First-principles data

Crystal & Space group & Functional & Remark & Energy of mixing from LiGaS2 and LiGaSe2 in the I-42d structure [meV/atom] \\
\hline
Ga1 Li1 S1 Se1 & #24 & hybrid DFT (HSE06) & doubtful: it includes the strain energy of another functional's geometry & 5.418 \\